Simulation summary

formula	theory	remark	activation energy for migration of the Cu–vacancy pair on Al sites along [310] [eV]	activation energy for migration of the Cu–vacancy pair on Al sites along [-130] [eV]	E_m^[-130] (Cu interstitial/interstitialcy) [eV]
copper diffusion along the Σ=5 (001) twist boundary of face-centred cubic Al	GGA-PBEsol	the same calculation in r2SCAN missed its lab check; may depend on the cell's width	0.55	0.55	0.54